Calculated properties

gaseous ZnCl(NSi2H6), name: chloro(disilylamido)zinc
functional: G0W0@ωB97X-D3(BJ)//ωB97X-D3(BJ)
remark: not checked against measurements
BE of occupied level 8 (levels counted from the highest, degeneracies grouped): 13.5 eV
BE of occupied level 9 (levels counted from the highest, degeneracies grouped): 13.6 eV
BE of occupied level 10 (levels counted from the highest, degeneracies grouped): 14.3 eV
BE of occupied level 11 (levels counted from the highest, degeneracies grouped): 17.0 eV
BE of occupied level 12 (levels counted from the highest, degeneracies grouped): 18.1 eV
BE of occupied level 13 (levels counted from the highest, degeneracies grouped): 18.4 eV

Si_Ga near the SiO2/GaN heterointerface on the polar faces, 3.3 Å into the GaN from interface 1, the Ga face, (0001), of GaN against SiO2, at a site bonded to 4 N
functional: HSE06 hybrid DFT
remark: one site in one model; this method missed its lab check
isotropic 69Ga hyperfine splitting constant of the atom bearing the most spin density, in the 0 charge state: 3950.8 MHz

gas-phase protolysis PtH2(MeCp)(CH3) + H2 → PtH3(MeCp) + CH4
functional: transition-state theory with Eckart tunneling on ωB97M-V//ωB97X-D3(BJ)
remark: this method missed its lab check on rates; part of the path wasn't followed, so the barrier may be higher
log10 of the high-pressure-limit rate constant (cm³ molecule⁻¹ s⁻¹) at 100 °C: -38.7
log10 of the high-pressure-limit rate constant (cm³ molecule⁻¹ s⁻¹) at 200 °C: -33.0
log10 of the high-pressure-limit rate constant (cm³ molecule⁻¹ s⁻¹) at 300 °C: -29.3
log10 of the high-pressure-limit rate constant (cm³ molecule⁻¹ s⁻¹) at 400 °C: -26.6

HO2⁻-mediated scission of Ti-N in Ti(OH)3-NH2 (oxidised-surface cluster model of Ti nitride) in water, without breaking the O-O bond of HO2⁻, 3 further explicit waters, etchant at 1 mol/L, a path on which the metal first binds the new group
functional: ωB97M-V/SMD//B3LYP-D4
remark: this method missed its lab check; includes the metal's uptake of water; the metal may hold too few waters
free energy of activation from the separated reactants to the first transition state at 25 °C (Ti–O bond formation with 2 hydrogen transfers): -19.2 kJ mol⁻¹
G_rel(TS2) at 25 °C (Ti–N bond rupture, isolated reactants = 0): -34.6 kJ mol⁻¹
G(product complex) − G(separated reactants) at 25 °C: -74.0 kJ mol⁻¹

elementary step AlH(acac)(ads) → AlH(ads) + acac(ads) on NiAl(100) with Al termination, acac: acetylacetonate
functional: optB88-vdW//rev-vdW-DF2
remark: the same calculation in rev-vdW-DF2 missed its lab check
forward activation barrier from the adsorbed reactant: 0.85 eV

non-crystalline In-Ga oxide of metal composition In:Ga = 1:2, Ga atom (neighbours O at 1.81, 1.86 and 1.88 Å; H at 1.58 Å; nearest metal Ga at 2.90 Å; 1.58 Å from the defect) at an O vacancy holding one H (charge 0; as H on metal; the missing O was bonded to 1 In and 2 Ga; nearest metals Ga at 1.7 Å, In at 2.1 Å, Ga at 2.4 Å, In at 3.0 Å and Ga at 3.6 Å)
functional: LAK on r²SCAN geometries
remark: a learned potential made the glass; it may ionize in a larger cell; this form is never the stable one in HSE06
s-like net spin within the atom's PAW radius: 0.007 electrons
spin-up minus spin-down p occupancy of the atom's PAW sphere: 0.014 electrons
net spin of d character in the atom's projector augmented-wave sphere: 0.003 electrons

Cu(dmap)2 adsorbed on Al-terminated θ-CuAl2(001) precovered with 21.9 Cu per nm², 1.83 nm² cell, dmap: 1-dimethylamino-2-propoxide
functional: r²SCAN+rVV10//rev-vdW-DF2
remark: the same calculation in rev-vdW-DF2 missed its lab check on clean surfaces; the surface itself rearranges; a bond is so stretched that an adsorbate may be little more than its pieces; the layer has a lower arrangement that the search missed; the layer is metastable; the clean surface was searched harder than the layer
adsorption energy difference from the bare surface (positive if weaker): 0.27 eV

regular Al–O bond near the Al2O3/GaN(0001) interface, 1.1 Å into the amorphous Al2O3 from interface 2, the N face, (000-1), of GaN against Al2O3, total charge 0, reaction: among the atoms of Al-O + HF, a step that breaks Al-O and O-H and forms Al-O and O-H
functional: HSE06 + transition-state theory with a kT/h prefactor
remark: one path at one site in one model; a more direct path may be much lower; not checked against measurements
common logarithm of the forward rate coefficient in s⁻¹, with zero-point correction, at 125 °C: -16.3
common logarithm of the forward rate coefficient in s⁻¹, with zero-point correction, at 400 °C: -4.2
log10 of the backward rate constant in s⁻¹, including ZPE correction, at 125 °C: -11.7
log10 of the backward rate constant in s⁻¹, including ZPE correction, at 400 °C: -1.4

β-Si3N4 (P63/m), vacancy of Si next to interstitial H, net spin 0 μB at charge -1 and 1 μB at charge -2, in a metastable form at charge -2
functional: HISS
remark: a lower electronic state was found; one charge is never the lowest (negative U); such values missed their lab check
E_rel (q = -1, from the q = -2 geometry): 2.96 eV
E_rel (q = -2, from the q = -1 geometry): 3.45 eV

V_O with 2 added H near the a-Al2O3/a-SiO2 interface, 0.5 Å into the amorphous SiO2 from interface 1
functional: HSE06 hybrid DFT
remark: one site in one model; the passivant doesn't stay bonded at the defect
net spin moment of the cell at charge +1: 1 μ_B
maximum Hirshfeld spin moment on a single atom (Si), charge state +1: 0.52 μ_B

the aqueous cleavage of the Si-N bond of Si(NH2)3-NH2 (a cluster model of silicon nitride) by H3PO4, 2 further explicit waters, etchant at 1 mol/L, an alternative to the lowest path found, associative path
functional: LC-ωPBE-D3(BJ)/SMD//B3LYP-D4
remark: this method missed its lab check; ωB97M-V's Si-N barriers are far below those from measured etch rates
Δ‡G at 25 °C (greatest increase from the reactants or any preceding local minimum): 52.0 kJ mol⁻¹

cubic Y2O3 (Ia-3), F on O's site next to Ge on Y's site, charge 0, on the Y site with 6 O at 2.28 Å
functional: r2SCAN meta-GGA
avg. Bader charge (2 O sites, 3.7 Å from defect center): -1.46 e
Bader partial charge q on one yttrium atom lying 4.3 Å from the defect center: 2.20 e
avg. Bader charge (3 Y sites, 4.5 Å from defect center): 2.20 e

interfacial N dangling bond backed by two Si and one Al, with H added, in Si3N4 on the polar faces of Al0.25Ga0.75N, 1.1 Å into the amorphous Si3N4 from interface 1, the metal face, (0001), of Al0.25Ga0.75N against Si3N4
functional: HSE06 hybrid DFT
remark: one site in one model; a lower structure may be missing; not checked against measurements
BE w.r.t. free H atom (positive = bound, midgap E_F in Al0.25Ga0.75N): 3.75 eV
energy cost of removing the bound H as a free atom with E_F at the conduction band edge of Al0.25Ga0.75N: 1.89 eV

HfO4Si (#141), substitutional La impurity at the Hf site adjacent to a substitutional La impurity at the Hf site, charge 0, spin 1, about C1 symmetry, nucleus: O with 1 Si at 1.65 Å and 2 Hf at 2.17 to 2.29 Å, 2.26 Å from the atom with the most spin
functional: HSE06 hybrid DFT
remark: the defect's images may have set the spin's place
¹⁷O A-tensor eigenvalue of smallest magnitude: 0.88 MHz
intermediate-magnitude principal value of the ¹⁷O hyperfine tensor: 1.54 MHz
largest-magnitude principal value of the ¹⁷O hyperfine tensor: -79.6 MHz
core contribution to the ¹⁷O Fermi contact term: 22.7 MHz

In-Ga-Zn oxide (amorphous, 2:3:1 metal atomic ratio), O atom (bonded to 1 In and 2 Ga; to 2 In and 2 Ga without the defect; 2.20 Å from the defect) at interstitial H (charge -1; as a hydroxyl; nearest metals Ga at 2.3 Å, In at 2.7 Å, In at 2.8 Å, In at 3.1 Å and Ga at 3.2 Å)
functional: LAK on r²SCAN geometries
remark: such values missed their lab check; a learned potential made the glass; it may ionize in a larger cell; metals trap two of the electrons, and in HSE06 such forms are almost never as stable as charge +1; the sign means little, as η is near 1
¹⁷O NMR quadrupolar coupling parameter C_Q: 3.29 MHz

adsorbate-free Mo (110) facet, Se atom (bonded to 2 H, and to 2 Mo of the surface) of intact adsorbed H2Se, coverage 0.89 per nm²
functional: r²SCAN ΔSCF on r²SCAN+rVV10 geometries
remark: its lab check passed, but had no case like this; its calibration, in a metal, may not carry over; at best metastable, as a reacted form is lower
Se 3d5/2 core-level binding energy relative to E_F (calibrated against one experimental peak): 56.24 eV